## amorphous form of InGaZnO4, Zn atom (bonded to 5 O at 1.96 to 2.45 Å), defect-free, quenched sample 6
r²SCAN with semicore states results
remark: such values missed their lab check; a learned potential made the glass
quadrupole coupling C_Q of ⁶⁷Zn: 25.4 MHz